Computed values

DFT-HSE06 predicts that the As-Hf pair (As_Si–Hf_Si) in low quartz (SiO2) (charge 0, spin 1/2, about C1 symmetry, nucleus: Si with 4 O at 1.61 to 1.62 Å, 3.11 Å from the atom with the most spin) (remark: this charge is never the stable one) has a net spin on the atom (in its Voronoi cell) of 0.009 electrons, a net s spin on the atom (in its PAW sphere) of 0.002 electrons, a net p spin on the atom (in its PAW sphere) of 0.005 electrons and a net d spin on the atom (in its PAW sphere) of 0.004 electrons.

ωB97M-V/SMD//B3LYP-D4 predicts that the aqueous cleavage of the Si-Si bond of SiH(SiH3)F-SiH3 (a cluster model of silicon) by acid hydrolysis with H3O⁺ (3 further explicit waters, etchant at 1 mol/L, associative path) (remark: this method missed its lab check; no saddle was found, so a constrained structure stands in for it; probably too high, as the hydronium must stay beside the bond) has an electronic energy of the first transition state relative to the separated reactants (Si-O forms) of 14.1 kJ/mol.

DFT-PBEsol gives polar orthorhombic (Pca21) HfO2 with Al on 6.25% of the cation sites and H on 3.12% of the anion sites (stress-free, one quasi-random Hf30Al2O62H2 cell) (remark: not checked against measurements) a Hill bulk modulus of 204 GPa and a Hill shear modulus of 103 GPa.

RPBE predicts that a defect-free Hf-O bonding site near the interface of an a-HfO2 film on a-SiO2 (model 2) (0.9 Å into the amorphous HfO2 from interface 1, total charge 0, reaction: among the atoms of Hf-O + H2, a step that breaks Hf-O and H-H and forms Hf-O, Hf-H, Hf-O and O-H) (remark: one path at one site in one model; may include a change elsewhere in the stack; not checked against measurements) has an energy of the initial state relative to the neutral site alone and H2 in the gas of 1.71 eV.

PBEsol on HSE06 geometries predicts that the Si-Sr pair (Si_Hf–Sr_Hf) in HfZrO4 (Pc) (polar orthorhombic phase, Hf and Zr in alternate (001) planes, charge -1, spin 1/2, about C1 symmetry, nucleus: Sr with 8 O at 2.35 to 2.93 Å, part of the defect, 4.54 Å from the atom with the most spin) (remark: this charge is never the stable one) has a net spin on the atom (in its Voronoi cell) of 0.006 electrons.

DFT-r2SCAN gives an O atom (bonded to 1 Ga and 2 Zn; 2.14 Å from the defect) at an O vacancy with one H 4.0 Å away (charge -1; as H on metal; the missing O was bonded to 1 Ga and 2 Zn; the metals nearest to the vacant site are Zn at 1.4 Å, Zn at 1.7 Å, Ga at 2.1 Å, Ga at 3.1 Å and Zn at 3.2 Å) in amorphous gallium-zinc oxide (1:2 Ga:Zn) (remark: such values missed their lab check; a learned potential made the glass; metals trap two of the electrons, and in HSE06 such forms are almost never as stable as charge +1) a quadrupole coupling C_Q of ¹⁷O of 5.27 MHz and a field-gradient asymmetry η of 0.03.

rev-vdW-DF2 predicts that Ta(HI)(NH)I4(ads) → Ta(NH)I4(ads) + HI(ads) on ε-TaN(10-11) (N termination) (remark: this method missed its lab check; further bonds break past the saddle) has an activation barrier from the adsorbed reactant of 0.01 eV.

PBEsol on HSE06 geometries gives Ge on Si's site next to Mg on Si's site in beta-Si3N4 (P63/m) (charge -1, spin 1/2, about Cs symmetry, nucleus: Si with 4 N at 1.73 to 1.74 Å, 3.31 Å from the atom with the most spin, mean of 2 alike) (remark: the isotropic part lacks core polarization) an isotropic ²⁹Si hyperfine coupling a of 3.58 MHz and an axial ²⁹Si hyperfine coupling b (A∥ = a + 2b) of -0.48 MHz.

optB88-vdW//rev-vdW-DF2 gives the reaction Ru(C6H6)(chd)* → Ru(chd)* + C6H6* on Al-terminated RuAl(100) precovered with 6.2 CH3 per nm² (1.61 nm² cell, chd: 1,3-cyclohexadiene) (remark: the same calculation in rev-vdW-DF2 missed its lab check on clean surfaces' barriers) an activation barrier from the adsorbed reactant of 1.76 eV and an energy of the transition state relative to the gas-phase reactant of 0.77 eV.

CCSD(T)//ωB97X-D3(BJ) predicts that the gas-phase dissociative ionization e⁻ + Te(NEt2)(OH) → Te(OH)⁺ + NEt2 + 2 e⁻ (remark: not checked against measurements) has a thermochemical threshold energy at 0 K of 10.62 eV.

r2SCAN on r2SCAN+rVV10 geometries predicts that the reaction Al-N + NH3 → Al-NH2 + H-N of one molecule with one Al-N bond in Al3O3N (amorphous) (at a 1.91 Å scissile bond chosen as representative, where the attacked aluminum has 1 O and 3 N ligands and the leaving nitrogen binds 4 Al, its other bonds at 87°, 113° and 114° to this one) (remark: barely checked against measurements; a learned potential made the glass; other bonds change too; probably about 0.2 eV too low, to judge by coupled cluster on molecules; the search is unsure in glasses with a metal; includes the molecule's move from another atom, where it may react more easily; the attacked bond doesn't fully break) has an activation barrier (from the molecule's lowest state beside the bond) of 1.47 eV.

DFT-HSE06 gives the Ge-S pair (Ge_Si–S_Si) in Si (charge +1, spin 1/2, about C3v symmetry, nucleus: S with 3 Si at 2.34 Å, part of the defect, 2.87 Å from the atom with the most spin) (remark: the isotropic part lacks core polarization) an isotropic ³³S hyperfine coupling a of 193 MHz and an axial ³³S hyperfine coupling b (A∥ = a + 2b) of 0.42 MHz.

r2SCAN ΔSCF on r2SCAN+rVV10 geometries predicts that a Hf atom (in C12H33HfN4; bonded to 4 N, and to 2 O of the surface) of reacted Hf(NEtMe)4 (turned into C12H33HfN4 (with H from the slab, on O)) on a-HfO2 (6.7 OH/nm²) (0.42 nm⁻² coverage) (remark: not checked against measurements; one small patch, and a learned potential made the glass; other products may be lower; less sure for a transition metal in a compound) has a core-level Hf 4f7/2 binding-energy shift (relative to Hf bonded to 4 N in gaseous Hf(NEtMe)4) of -0.43 eV, an initial-state part of the Hf 4f7/2 shift (relative to Hf bonded to 4 N in gaseous Hf(NEtMe)4) of 0.31 eV and a final-state (screening) part of the Hf 4f7/2 shift (relative to Hf bonded to 4 N in gaseous Hf(NEtMe)4) of -0.74 eV.

r2SCAN+rVV10 predicts that the reaction Cl* + H* → HCl(g) (recombinative desorption) at two bonded surface atoms (Ga-Cl and Sb-H) on otherwise adsorbate-free GaSb(110) surface (lateral cell area of 1.58 nm²) has a zero-point correction to the activation barrier of -0.09 eV and a zero-point correction to the reaction energy (to the separated products) of -0.03 eV.

collision-limit rate theory on PBE0-D3(BJ)//ωB97X-D3(BJ) gives the vapor-phase ligand metathesis of Ga(C2H5)F2 with Zn(C2H5)2 giving Ga(C2H5)2F and Zn(C2H5)F (remark: not checked against measurements; no saddle was found, and the real rate may be far lower; the pair may be trapped as a complex) a log10 of an upper bound on the rate constant in cm³ molecule⁻¹ s⁻¹ (100 °C, high-pressure limit) of -9.6, a log10 of an upper bound on the rate constant in cm³ molecule⁻¹ s⁻¹ (200 °C, high-pressure limit) of -9.6, a log10 of an upper bound on the rate constant in cm³ molecule⁻¹ s⁻¹ (300 °C, high-pressure limit) of -9.6 and a log10 of an upper bound on the rate constant in cm³ molecule⁻¹ s⁻¹ (400 °C, high-pressure limit) of -9.6.

r2SCAN+rVV10 gives a (110) superlattice composed of the perovskites SrTiO3 and CaTiO3 (1 and 3 cation planes in turn, stress-free, space group Pcc2) (remark: not checked against measurements) a share of O in the valence band edge of 0.95 and a share of Ti in the conduction band edge of 0.94.

DFT-r2SCAN predicts that an O atom (bonded to 3 Ga; 2.95 Å from the defect) at interstitial H (charge +1; as a hydroxyl; nearest metals Zn at 2.3 Å, Ga at 2.4 Å, Ga at 2.9 Å, Zn at 3.0 Å and Ga at 3.1 Å) in amorphous gallium-zinc oxide (2:1 Ga:Zn) (remark: such values missed their lab check; a learned potential made the glass; includes a lasting rearrangement of the glass) has a quadrupole coupling C_Q of ¹⁷O of 6.18 MHz and a field-gradient asymmetry η of 0.33.

r2SCAN molecular dynamics predicts that one impact of a neutral 25 eV Xe atom on bare W(110) (incident along the normal, on a line that passes 0.87 Å from W at the top and 0.84 Å from W 2.1 Å below the top, slab at 0 K, depths below the host's highest atom, negative above it) (remark: one trajectory, not a mean) has a depth of the projectile (at 60.8 fs) of -1.37 Å, a depth of the projectile (at 89 fs) of -1.39 Å, a depth of the projectile (at 137.9 fs) of -2.43 Å, a depth of the projectile (at 161.4 fs) of -3.01 Å, a depth of the projectile (at 184.9 fs) of -3.59 Å and a depth of the projectile (at 231.8 fs) of -4.76 Å.

RPBE gives migration of B atoms through the bulk molybdenum lattice (remark: the same calculation in r2SCAN missed its lab check) an activation energy including any defect formation of 1.20 eV.

rev-vdW-DF2 predicts that Al(iPr-amd) adsorbed on Al-terminated Ni2Al3(10-11) (iPr-amd: N,N'-diisopropylacetamidinate) (remark: this method missed its lab check) has a formation energy (against Al(s), CH4(g), NH3(g) and H2(g)) of 4.77 eV.

LAK on r2SCAN geometries predicts that an O atom (bonded to 3 In and 1 Zn; 2.70 Å from the defect) at interstitial H (charge +1; as a hydroxyl; nearest metals In at 2.6 Å, Ga at 2.7 Å, In at 2.7 Å, In at 2.8 Å and In at 2.8 Å) in amorphous In-Ga-Zn oxide (In:Ga:Zn = 3:1:1) (remark: such values missed their lab check; a learned potential made the glass) has a quadrupole coupling C_Q of ¹⁷O of -2.68 MHz.

RPBE + harmonic transition-state theory on rescaled r2SCAN geometries and vibrations gives N diffusing interstitially in RuO2 (P42/mnm) (resting configuration: N substitutes for O and expels it, in 1 bar NH3 + 1 bar H2, ideal dilute solution without compound formation) (remark: not checked against measurements; run without spin, though r2SCAN would give the crystal moments) a log10 of the permeability in atoms/(m s) (100 °C) of -56.1, a log10 of the permeability in atoms/(m s) (400 °C) of -20.3 and a log10 of the permeability in atoms/(m s) (800 °C) of -3.5.

DFT-HSE06 predicts that the Ge-Mn pair (Ge_Ga–Mn_Ga) in GaN (charge 0, spin 5/2, about C1 symmetry, nucleus: Ga with 4 N at 1.91 to 1.96 Å, 3.17 Å from the atom with the most spin) (remark: the isotropic part lacks core polarization) has a principal ⁶⁹Ga hyperfine value (smallest in size) of 7.66 MHz, a principal ⁶⁹Ga hyperfine value (middle in size) of 8.43 MHz and a principal ⁶⁹Ga hyperfine value (largest in size) of 9.86 MHz.

binary-encounter-Bethe (BEB) theory on Hartree-Fock orbitals with an ωB97M-V threshold predicts that gaseous BF2Br (name: bromodifluoroborane) (remark: this method missed its lab check) has a peak total electron-impact ionization cross section of 6.66 Å².

DFT-HSE06 gives the C-F pair (C_O–F_O) in monoclinic ZrO2 (charge 0, spin 1/2, on the O site with 4 Zr at a mean 2.21 Å and the O site with 3 Zr at a mean 2.09 Å, about C1 symmetry, nucleus: Zr with 6 O at 2.07 to 2.33 Å and 1 C at 2.20 Å, 2.2 Å from the atom with the most spin) (remark: this charge is never the stable one; the sign means little, as η is near 1) a quadrupole coupling eQVzz/h of ⁹¹Zr of -31.7 MHz and a field-gradient asymmetry η of 0.92.

r2SCAN on HSE06 geometries predicts that the Sc-F pair (Sc_Si–F_i) in 4H-SiC (4H polytype, charge +1, spin 1/2, on the quasi-cubic site of Si, about Cs symmetry, nucleus: C with 3 Si at 1.82 to 1.85 Å and 1 Sc at 2.06 Å, 3.69 Å from the atom with the most spin, mean of 2 alike) (remark: in a test radical the isotropic part was over 25% off the all-electron value) has an isotropic ¹³C hyperfine coupling a of 4.07 MHz and an axial ¹³C hyperfine coupling b (A∥ = a + 2b) of 3.86 MHz.

PBEsol on rescaled r2SCAN geometries predicts that the In-Mn complex formed by replacing two Ag atoms with one In and one Mn in Ag (Fm-3m) (supercell of 108 sites, pair distance 5.05 Å, ideal sites 5.03 Å apart, 2 shared host neighbours) (remark: the same calculation in r2SCAN missed its lab check on indium's pairs in Cu and Ag) has a binding energy (positive if they attract) of 0.001 eV.

DFT-r2SCAN gives GaAs (F-43m) with Ca on 3.12% of the Ga sites (6.9×10²⁰ cm⁻³) (periodic array of neutral dopants, at the undoped r2SCAN lattice, no spin-orbit coupling) (remark: the same calculation in HSE06 missed its lab check) a theoretical change in the band gap (undoped host with as many holes in jellium) of 0.006 eV, a rise of the absorption edge (undoped host with as many holes in jellium) of 0.422 eV, an optical effective mass (undoped host with as many holes in jellium) of 0.411 m_e and a unscreened plasma energy (undoped host with as many holes in jellium) of 1.52 eV.

DFT-HSE06 gives Be diffusing interstitially in theta-Al2O3 (path: the lowest for long-range travel along one line, charge +2) (remark: a rival form or path lies close; not checked against measurements) a lowest principal value of the saddle's elastic dipole less the ground state's orientation average (positive if it expands the crystal) of -11.4 eV, a middle principal value of the saddle's elastic dipole less the ground state's orientation average (positive if it expands the crystal) of -1.6 eV and a highest principal value of the saddle's elastic dipole less the ground state's orientation average (positive if it expands the crystal) of 14.0 eV.

DFT-r2SCAN predicts that an O atom (bonded to 4 In at 2.18 to 2.25 Å) in amorphous indium-zinc oxide (1:1 In:Zn) (quenched sample no. 5, free of defects) (remark: such values missed their lab check; a learned potential made the glass) has a quadrupole coupling C_Q of ¹⁷O of -2.39 MHz and a field-gradient asymmetry η of 0.39.

LC-ωPBE-D3(BJ)/SMD//B3LYP-D4 predicts that the aqueous HO2⁻ etch step that breaks the Si-O bond of the SiO2 model cluster Si(OSiH3)2F-OSiH3 but not the etchant's O-O bond (3 extra explicit H2O, [etchant] = 1 M, associative pathway) (remark: this method missed its lab check; another of the molecules may react from a side branch more easily) has a Gibbs energy barrier at 25 °C (largest rise from the reactants or any minimum reached first) of 65.8 kJ/mol and a log10 of the Eyring rate per bond in s⁻¹ (25 °C, 1 mol/L of etchant) of 1.3.

DFT-HSE06 gives N on P's site next to S on P's site in zinc-blende GaP (F-43m) (charge 0, spin 1/2, about Cs symmetry, nucleus: Ga with 4 P at 2.36 to 2.37 Å, 7.33 Å from the atom with the most spin) (remark: this charge is never the stable one; rough, as it's sensitive to the k-mesh; the isotropic part lacks core polarization) a principal ⁶⁹Ga hyperfine value (smallest in size) of 84.2 MHz, a principal ⁶⁹Ga hyperfine value (middle in size) of 85.4 MHz and a principal ⁶⁹Ga hyperfine value (largest in size) of 91.5 MHz.